formula  case  functional  remark  initial-state Bader charge of Co (no core hole) [e]  Bader atomic charge q(Co) in the core-hole final state, hole charge counted [e]  m<sub>spin</sub> at the Co site (ground state) [Bohr magnetons]  μ<sub>spin</sub>(Co) with the core hole [Bohr magnetons]
bare Co(0001) surface  surface Co atom (bonded to H and 9 Co; level with the adsorbate-free surface's top heavy atom; one of 2 alike) beside reacted SiH(NMe2)3 (split into C6H18N3Si (on Co) and H (on Co)), at a coverage of 1.19/nm²  r2SCAN on r2SCAN+rVV10 geometries  other products may be lower  0.05  -0.06  1.82  0.46